Simulation summary

InGaAlAs3 (Imm2), (010) face, thickness t = 10.4 Å; MACE-MPA-0 (machine-learned potential); surface energy 0.54 J/m²
silver monoxide (AgO) (P4_2/mmc), (101) face, thickness t = 5.6 Å; PBEsol; surface energy 0.49 J/m²